Computed values

Ga2Al2GeSb2Te (space group No. 18) by r²SCAN+rVV10 → volumetric mass density 4.79 g cm⁻³, energy relative to the most stable decomposition products 13 meV atom⁻¹, cohesive energy 3.44 eV per atom
Sr2TiVO6 (space group I4/mmm) by r²SCAN+U → volumetric mass density 5.24 g cm⁻³, energy relative to the most stable decomposition products 7 meV atom⁻¹
Ca2RuO4 (space group No. 14) by r²SCAN → volumetric mass density 4.63 g cm⁻³, energy relative to the most stable decomposition products 24 meV atom⁻¹, cohesive energy 5.50 eV per atom, DOS(EF) 0.26 per eV per atom
Pb29TeSe30 (space group No. 83) by HSEsol → volumetric mass density 8.34 g cm⁻³, energy relative to the most stable decomposition products 19 meV atom⁻¹
Ni6GeAs2 (space group P-62m) by r²SCAN → volumetric mass density 8.74 g cm⁻³, cohesive energy 4.41 eV per atom, DOS(EF) 0.623 per eV per atom
Ca16HfSi7O32 (space group No. 6) by PBE0 → volumetric mass density 3.23 g cm⁻³, energy relative to the most stable decomposition products 24 meV atom⁻¹
TiGe (space group No. 225) by r²SCAN → volumetric mass density 5.78 g cm⁻³, energy relative to the most stable decomposition products 122 meV atom⁻¹, cohesive energy 4.82 eV per atom, DOS(EF) 0.23 per eV per atom; vs expt.: TiGe (orthorhombic, Pmm2): density = 5.86 g/cm³
Cs6ZnAs2Se (space group R-3m) by r²SCAN+rVV10 → volumetric mass density 3.97 g cm⁻³, energy relative to the most stable decomposition products 10 meV atom⁻¹, cohesive energy 2.32 eV per atom
Mg2RhCuSb2 (space group No. 115) by r²SCAN+rVV10 → volumetric mass density 6.48 g cm⁻³, cohesive energy 3.64 eV per atom, DOS(EF) 0.352 per eV per atom
MoO3 (space group No. 18) by r²SCAN → volumetric mass density 4.17 g cm⁻³, cohesive energy 5.60 eV per atom; vs expt.: MoO3 (Pnma): density = 4.7 g/cm³ (given as relative density); MoO3 (rhombic, Pnma): cohesive energy = 5.5367 eV per atom (0 K)
GdIn23As8Se24 (space group No. 8) by r²SCAN+rVV10 → volumetric mass density 5.34 g cm⁻³, energy relative to the most stable decomposition products 48 meV atom⁻¹, cohesive energy 3.36 eV per atom
Ca3TeSeS (space group P63mc) by r²SCAN+rVV10 → volumetric mass density 3.71 g cm⁻³, energy relative to the most stable decomposition products 42 meV atom⁻¹, cohesive energy 4.70 eV per atom
LiSr4B3N6 (space group No. 229) by r²SCAN+rVV10 → volumetric mass density 3.86 g cm⁻³, energy relative to the most stable decomposition products -42 meV atom⁻¹, cohesive energy 5.40 eV per atom; vs expt.: density = 3.797 g/cm³ (cubic, X-ray density)
Ba2Bi (space group I4/mmm) by GGA-PBEsol → volumetric mass density 6.23 g cm⁻³, energy relative to the most stable decomposition products 16 meV atom⁻¹, DOS(EF) 0.71 per eV per atom
Sr4NiPd3B4N4 (space group No. 49) by r²SCAN → volumetric mass density 5.97 g cm⁻³, energy relative to the most stable decomposition products 28 meV atom⁻¹, cohesive energy 5.20 eV per atom, DOS(EF) 0.06 per eV per atom
CaNd2Ga2O7 (space group No. 36) by r²SCAN → volumetric mass density 6.55 g cm⁻³